DFT results

Compound	System	Method	Remark	Result
model SiOCH: methylated a-SiO2, 2.8 Si-CH3 nm⁻², 1.4 OH nm⁻²	reaction O-[C3H9Si]* + SiH2I2 → O-SiH2I* + [C3H9Si]I at a full inhibitor layer of (dimethylamino)trimethylsilane (bound by SiMe3(NMe2) + H* → SiC3H9* + C2H7N; 0.7 per nm²), 1.45 nm² cell, gas at 10 Pa	transition-state theory on HSE06-D3(BJ)//r²SCAN+rVV10	not checked against measurements; one patch of a glass that a learned potential made; the slab may have a lower form; with estimated vibrations	log10(r_net / s⁻¹) per site at 250 °C, competing reactions neglected -17.6; log10(r_net / s⁻¹) per site at 400 °C, competing reactions neglected -13.9; log10(r_net / s⁻¹) per site at 550 °C, competing reactions neglected -11.5
amorphous Si3N4 with 4.3 NH2 and 4.3 NH per nm², carrying the product of N-H* + Ru(C6H6)(chd) → N-Ru(C6H6)(chd·H)*	reaction Ru(C6H6)(chd·H)* + H2 → RuH(C6H6)* + chd·H2, 1.16 nm² cell, gas at 10 Pa	transition-state theory on rev-vdW-DF2//r²SCAN+rVV10	not checked against measurements; a lower path may exist; a spin crossing wasn't calculated; its edge-sharing tetrahedra may be unusually reactive; one patch of a glass that a learned potential made; other bonds change too; the precursor's own reaction is doubtful; the product can fall back, so it assumes a further step that takes 1 s; the slab has a lower form; with estimated vibrations	log10(r_net / s⁻¹) per site at 150 °C, competing reactions neglected -6.4; log10(r_net / s⁻¹) per site at 250 °C, competing reactions neglected -7.2; log10(r_net / s⁻¹) per site at 350 °C, competing reactions neglected -6.7; log10(r_net / s⁻¹) per site at 450 °C, competing reactions neglected -4.8